We ran PBEsol, with HSE06's band energies on KLiTe in P4/nmm (carriers: electrons) and found that its n-type density-of-states effective mass from HSE06 bands is 0.25 m_0.
We ran PBEsol, with HSE06's band energies on Cl₂MgO₂Sr₂ in I4/mmm, tetragonal (carriers: both) and found that its n-type density-of-states effective mass from HSE06 bands is 0.51 m_0, its μ_h (best axis, full matrix elements) is 7 cm² V⁻¹ s⁻¹, its ab-plane hole mobility μ_h for tetragonal, trigonal or hexagonal symmetry is 7 cm² V⁻¹ s⁻¹, its μ_p ∥ c (uniaxial crystal) is 0 cm² V⁻¹ s⁻¹, its μ(m*_DOS/m_0)^(3/2) for holes is 27 cm² V⁻¹ s⁻¹ and its hole momentum relaxation time is 4 fs.
We ran PBEsol, with HSE06's band energies on Ca₃O₆Te in R3, rhombohedral (carriers: electrons) and found that its n-type density-of-states effective mass from HSE06 bands is 0.57 m_0.
We ran PBEsol, with HSE06's band energies on TlSmS2 in R-3m (carriers: both) and found that its n-type density-of-states effective mass from HSE06 bands is 3.11 m_0, its μ_h (best axis, full matrix elements) is 120 cm² V⁻¹ s⁻¹, its ab-plane hole mobility μ_h for tetragonal, trigonal or hexagonal symmetry is 78 cm² V⁻¹ s⁻¹, its μ_p ∥ c (uniaxial crystal) is 120 cm² V⁻¹ s⁻¹, its μ(m*_DOS/m_0)^(3/2) for holes is 19 cm² V⁻¹ s⁻¹ and its hole momentum relaxation time is 18 fs.